Task: estimate the r2SCAN meta-GGA result for orthorhombic Rh5PdGa6 (space group Immm).
Answer: n(Rh 4d) per atom summed over filled states 8.4, Rh 4d-band center vs. EF (occupied states) -3.16 eV, n(Pd 4d) per atom summed over filled states 9.3, Pd 4d-band center vs. EF (occupied states) -4.13 eV, n(Ga 4s) per atom summed over filled states 1.0 and Ga 4s-band center vs. EF (occupied states) -8.20 eV